Simulation summary

Calculations on an isolated pair of neutral Be atoms (lowest electronic state found, relative to the separate atoms) with scalar-relativistic LDA (remark: not checked against measurements) yield a pair potential V(r) at r = 0.25 Å of 327.1 eV, a pair potential V(r) at r = 0.3 Å of 226.9 eV, a pair potential V(r) at r = 0.35 Å of 161.4 eV, a pair potential V(r) at r = 0.4 Å of 117.5 eV, a pair potential V(r) at r = 0.45 Å of 87.41 eV and a pair potential V(r) at r = 0.5 Å of 66.56 eV. With scalar-relativistic ωB97M-V, we obtain for a two-atom system of uncharged F and Rb in free space (lowest-energy electronic solution found, vs. two non-interacting atoms) (remark: not checked against measurements) a pair potential V(r) at r = 0.15 Å of 11004.4 eV, a pair potential V(r) at r = 0.2 Å of 6431.5 eV, a pair potential V(r) at r = 0.25 Å of 4100.8 eV, a pair potential V(r) at r = 0.3 Å of 2699.8 eV, a pair potential V(r) at r = 0.35 Å of 1838.2 eV and a pair potential V(r) at r = 0.4 Å of 1293.4 eV. With scalar-relativistic PBE0, we obtain for a two-atom system of uncharged Be and Mn in free space (lowest-energy electronic solution found, vs. two non-interacting atoms) (remark: not checked against measurements) a pair potential V(r) at r = 0.35 Å of 616.8 eV, a pair potential V(r) at r = 0.4 Å of 438.2 eV, a pair potential V(r) at r = 0.45 Å of 322.1 eV, a pair potential V(r) at r = 0.5 Å of 242.6 eV, a pair potential V(r) at r = 0.6 Å of 141.1 eV and a pair potential V(r) at r = 0.7 Å of 81.93 eV. With scalar-relativistic CCSD(T), we obtain for an isolated pair of neutral Ar and I atoms (lowest electronic state found, relative to the separate atoms) (remark: not checked against measurements) a pair potential V(r) at r = 0.4 Å of 3104.7 eV, a pair potential V(r) at r = 0.45 Å of 2264.9 eV, a pair potential V(r) at r = 0.5 Å of 1705.0 eV, a pair potential V(r) at r = 0.6 Å of 1005.5 eV, a pair potential V(r) at r = 0.7 Å of 606.1 eV and a pair potential V(r) at r = 0.8 Å of 388.3 eV. With scalar-relativistic Hartree-Fock, we obtain for a two-atom system of uncharged Cl and Sb in free space (lowest-energy electronic solution found, vs. two non-interacting atoms) (remark: not checked against measurements) a pair potential V(r) at r = 1.2 Å of 69.93 eV, a pair potential V(r) at r = 1.3 Å of 47.19 eV, a pair potential V(r) at r = 1.4 Å of 31.07 eV, a pair potential V(r) at r = 1.5 Å of 19.80 eV, a pair potential V(r) at r = 1.6 Å of 12.07 eV and a pair potential V(r) at r = 1.8 Å of 3.379 eV. With scalar-relativistic PBE0, we obtain for a two-atom system of uncharged Ar and La in free space (lowest-energy electronic solution found, vs. two non-interacting atoms) (remark: not checked against measurements) a pair potential V(r) at r = 0.6 Å of 987.3 eV, a pair potential V(r) at r = 0.7 Å of 597.0 eV, a pair potential V(r) at r = 0.8 Å of 385.6 eV, a pair potential V(r) at r = 0.9 Å of 260.1 eV, a pair potential V(r) at r = 1 Å of 179.1 eV and a pair potential V(r) at r = 1.1 Å of 123.1 eV. With scalar-relativistic r2SCAN, we obtain for a two-atom system of uncharged Li and Cu in free space (lowest-energy electronic solution found, vs. two non-interacting atoms) (remark: not checked against measurements) a pair potential V(r) at r = 0.07 Å of 10675.8 eV, a pair potential V(r) at r = 0.1 Å of 6258.8 eV, a pair potential V(r) at r = 0.125 Å of 4375.0 eV, a pair potential V(r) at r = 0.15 Å of 3199.0 eV, a pair potential V(r) at r = 0.2 Å of 1841.0 eV and a pair potential V(r) at r = 0.25 Å of 1128.3 eV. Calculations on a two-atom system of uncharged Si and Cu in free space (lowest-energy electronic solution found, vs. two non-interacting atoms) with scalar-relativistic LDA (remark: not checked against measurements) yield a pair potential V(r) at r = 0.2 Å of 7730.8 eV, a pair potential V(r) at r = 0.25 Å of 4876.9 eV, a pair potential V(r) at r = 0.3 Å of 3182.2 eV, a pair potential V(r) at r = 0.35 Å of 2152.5 eV, a pair potential V(r) at r = 0.4 Å of 1495.5 eV and a pair potential V(r) at r = 0.45 Å of 1068.0 eV. Calculations on a two-atom system of uncharged Ca and Te in free space (lowest-energy electronic solution found, vs. two non-interacting atoms) with scalar-relativistic MP2 (remark: not checked against measurements) yield a pair potential V(r) at r = 0.25 Å of 10683.9 eV, a pair potential V(r) at r = 0.3 Å of 6978.7 eV, a pair potential V(r) at r = 0.35 Å of 4708.1 eV, a pair potential V(r) at r = 0.4 Å of 3310.0 eV, a pair potential V(r) at r = 0.45 Å of 2410.6 eV and a pair potential V(r) at r = 0.5 Å of 1808.7 eV. With scalar-relativistic r2SCAN, we obtain for an isolated pair of neutral H and Sr atoms (lowest electronic state found, relative to the separate atoms) (remark: not checked against measurements) a pair potential V(r) at r = 0.25 Å of 501.9 eV, a pair potential V(r) at r = 0.3 Å of 344.0 eV, a pair potential V(r) at r = 0.35 Å of 248.8 eV, a pair potential V(r) at r = 0.4 Å of 185.9 eV, a pair potential V(r) at r = 0.45 Å of 141.4 eV and a pair potential V(r) at r = 0.5 Å of 108.6 eV. With scalar-relativistic r2SCAN, we obtain for a two-atom system of uncharged As and Lu in free space (lowest-energy electronic solution found, vs. two non-interacting atoms) (remark: not checked against measurements) a pair potential V(r) at r = 0.35 Å of 8151.0 eV, a pair potential V(r) at r = 0.4 Å of 5503.8 eV, a pair potential V(r) at r = 0.45 Å of 3854.9 eV, a pair potential V(r) at r = 0.5 Å of 2772.1 eV, a pair potential V(r) at r = 0.6 Å of 1481.7 eV and a pair potential V(r) at r = 0.7 Å of 812.5 eV. Calculations on a two-atom system of uncharged H and Sb in free space (lowest-energy electronic solution found, vs. two non-interacting atoms) with scalar-relativistic ωB97M-V (remark: not checked against measurements) yield a pair potential V(r) at r = 0.05 Å of 9520.5 eV, a pair potential V(r) at r = 0.07 Å of 5943.0 eV, a pair potential V(r) at r = 0.1 Å of 3451.0 eV, a pair potential V(r) at r = 0.125 Å of 2385.8 eV, a pair potential V(r) at r = 0.15 Å of 1740.0 eV and a pair potential V(r) at r = 0.2 Å of 1037.6 eV.